{"compound": "CaPt4Ga2", "space_group": "P4_2/mnm, No. 136", "method": "PBEsol", "atomic volume [A^3/atom]": 16.9}
{"compound": "Li2Ba2HfSe5", "space_group": "C2/m, No. 12", "method": "HSE06", "atomic volume [A^3/atom]": 26.4}
{"compound": "CeZr15O32", "space_group": "P1, No. 1", "method": "PBE0", "atomic volume [A^3/atom]": 11.9}
{"compound": "Sc3AgN", "space_group": "C2/c, No. 15", "method": "r2SCAN", "atomic volume [A^3/atom]": 17.1}